* H-substituted ZnO (P63mc, O-site dopant fraction 6.25%, dopant concentration 2.6×10²¹ cm⁻³), periodic array of neutral dopants, at the undoped r2SCAN lattice, site symmetry 3m, no spin-orbit coupling: LAK on r²SCAN geometries (remark: the same calculation in HSE06 missed its lab check; another form is close in energy, and other methods may prefer it; the Fermi level is uncertain) Fermi energy E_F above the valence-band maximum (VBM) 2.975 eV, optical band gap widening 1.738 eV
* Zr5Te4 (I4/m), r2SCAN structure: r²SCAN with spin–orbit coupling G/A (ballistic) across (001) 0.279 ×10¹⁵ S/m², G/A (ballistic) across (100) 0.296 ×10¹⁵ S/m², G/A (ballistic) across (110) 0.290 ×10¹⁵ S/m², G/A (ballistic) across (101) 0.280 ×10¹⁵ S/m², G/A (ballistic) across (111) 0.279 ×10¹⁵ S/m²